{"formula": "Fm-3m Cu(100) on P42/mnm NiF2(100)", "xc": "r2SCAN+rVV10", "shortest distance across the interface [Å]": 2.06, "interface dipole barrier [eV]": -1.28}
{"formula": "TaRu(101) [P4/mmm]/PbTe(100) [Fm-3m] interface", "xc": "r2SCAN+rVV10", "shortest distance across the interface [Å]": 2.80, "interface dipole barrier [eV]": 0.21}
{"formula": "LuIr2(111) [Fd-3m]/Sc2O2S(0001) [P63/mmc] interface", "xc": "r2SCAN+rVV10", "shortest distance across the interface [Å]": 2.13, "interface dipole barrier [eV]": 0.92}
{"formula": "Hf2S(0001) [P63/mmc]/In5Cl9(10-11) [R-3c] interface", "xc": "r2SCAN+rVV10", "shortest distance across the interface [Å]": 2.54, "interface dipole barrier [eV]": 0.68}
{"formula": "Cu(111) [Fm-3m]/KLaTe2(0001) [R-3m] interface", "xc": "r2SCAN+rVV10", "shortest distance across the interface [Å]": 3.10, "interface dipole barrier [eV]": 2.12}
{"formula": "ZrTe(10-11) [P-6m2]/BaNiO3(10-10) [P63/mmc] interface", "xc": "r2SCAN+rVV10", "shortest distance across the interface [Å]": 1.82, "interface dipole barrier [eV]": 0.54}
{"formula": "I4/mmm Y2BiO2(001) on P21/m HfSe3(001)", "xc": "r2SCAN+rVV10", "shortest distance across the interface [Å]": 2.86, "interface dipole barrier [eV]": -0.80}
{"formula": "P42/mnm RuO2(100) on Fm-3m CdO(100)", "xc": "r2SCAN+rVV10", "shortest distance across the interface [Å]": 1.93, "interface dipole barrier [eV]": 1.31}